[r2SCAN meta-GGA] CaLaCuAl7(112) surface [P4mm, tetragonal], CuAl termination above CaLaAl4: work function = 4.0 eV
[DD-RSH-CAM] Cu2InAlTe4 [I-42m], Cu vacancy: transition level above valence band (0/-1) = 0.05 eV, transition level below conduction band (0/-1) = 1.43 eV
[r2SCAN meta-GGA] α-molybdenum diboride(0001) surface [P6/mmm, hexagonal], a half layer of Mo termination above 2 B: outer atoms move out from slab middle (Mo) = -0.48 Å
[r2SCAN+rVV10] SrSn3Se4 [Cmmm], (110) surface, ending in half a plane of Sn over 2 Se: tensile surface stress averaged over directions = 0.1 N/m
[r2SCAN with HSE06 band edges] CaSnO3 [Pnma], Li on Ca's site, in the growth that favours it most: formation energy with Fermi level at valence band top (charge +2) = 1.25 eV, formation energy with Fermi level at valence band top (charge 0) = 2.01 eV, formation energy with Fermi level at valence band top (charge -1) = 3.20 eV
[r2SCAN with HSE06 band edges] Cu2InAlS4 [I-4], S vacancy, in the growth that favours it most: formation energy with Fermi level in mid gap = 1.65 eV
[r2SCAN meta-GGA] La6Ti3S14 [P3, trigonal]: nearest neighbours (Ti–S) = 2.24 Å, nearest neighbours (La–S) = 2.86 Å
[r2SCAN+rVV10 with HSE06 band edges] TiS2 [R-3m], Si on Ti's site, in the growth that favours it most: formation energy with Fermi level in mid gap = 0.89 eV
[HSE06 hybrid DFT] half-Heusler TbNiSb(111) surface, Sb termination above Ni, from the bulk band edges (remark: 4f levels left out): ionization potential = 5.1 eV
[r2SCAN meta-GGA] CaB2C2(101) surface [I4/mcm, tetragonal], B termination above C: filled surface states above valence top = 0.11 eV, tensile surface stress averaged over directions = -0.2 N/m
[r2SCAN+U] NaDyNiWO6 [P21], (001) surface, ending in half a plane of Na2O2 over 2 O, from the bulk band edges (remark: 4f levels left out): electron affinity = 1.7 eV
[r2SCAN meta-GGA] GaP (gallium phosphide) [F-43m, cubic], cobalt diffusing interstitially, zinc-blende, net charge 0, unpaired electrons: 1 (remark: The search reached its limit of time before it had tried every likely hop, so a lower path is likelier than usual): migration barrier (in all three dimensions) = 0.33 eV
[HSE06 hybrid DFT] SrHfV2O8(001) surface [C2/m, monoclinic], a half layer of Sr termination above O, from the bulk band edges: ionization potential = 6.5 eV
[r2SCAN meta-GGA] ordered Cd0.8Zn0.2S(11-20) surface [R3m, rhombohedral], Cd4ZnS5 termination above Cd4ZnS5: surface energy = 0.4 J/m²
[r2SCAN with HSE06 band edges] Mg5CdS6 [C2/m, monoclinic], antisite cadmium on the sulfur sublattice, most favourable growth environment for this defect, position 4i, (x, y, z) = (0.24, 0, 0.76) (remark: further charges may be stable): formation energy with Fermi level in mid gap = 2.59 eV
[HSE06 hybrid DFT] SiO2 (silica) [P3221, trigonal], diffusion of oxygen-site nitrogen via oxygen vacancies, α-quartz, singly positive (remark: r2SCAN's barrier changed by -0.33 eV from the smaller supercell to the larger, so it may not be converged in the cell's size; In r2SCAN a form with the empty site further from the guest, or the host further rearranged, lies up to 1.1 eV below the lowest compact form; The r2SCAN search in 72 sites also met a path whose top is at only about 3.4 eV): migration barrier (in all three dimensions) = 4.23 eV, top of the highest hop in which the guest moves = 4.23 eV
[r2SCAN meta-GGA] WS2 [P63/mmc], Mg migration by the interstitial mechanism, bulk 2H, charge +2: migration barrier (within the (0 0 1) plane) = 1.12 eV
[r2SCAN meta-GGA] monoclinic gallium oxide, chlorine atom occupying an oxygen lattice site next to a sulfur atom occupying an oxygen lattice site: transition level above valence band (+3/+1) = 0.42 eV
[r2SCAN+rVV10] SrGeS3(100) surface [C2/m, monoclinic], Sr termination above 2 S: outer atoms move out from slab middle (Sr) = -1.40 Å
[r2SCAN meta-GGA] Fe4Ga(121) surface [I4/m, tetragonal], Fe4Ga termination above Fe4Ga: outer atoms move out from slab middle (Ga) = 0.19 Å
[r2SCAN+rVV10] BaBAsS4(100) surface [Pnma, orthorhombic], S termination above BAs, 2 S and S: outer atoms move out from slab middle (S) = -0.10 Å
[HSE06 hybrid DFT] CdTe (cadmium telluride) [F-43m, cubic], fluorine diffusing interstitially, zinc-blende, singly negative: migration barrier (in all three dimensions) = 0.90 eV
[r2SCAN meta-GGA] MnAlGe (manganese aluminum germanide) [Pnma, orthorhombic], (001)-oriented surface, Al termination above Ge: surface energy = 1.1 J/m²
[r2SCAN with HSE06 band edges] SrTiO3 [R-3c], Cl on O's site (remark: By its imaginary polar vibration the perfect crystal would distort at 0 K, and these numbers are for the undistorted form): transition level above valence band (+1/0) = 3.40 eV, transition level below conduction band (+1/0) = 0.00 eV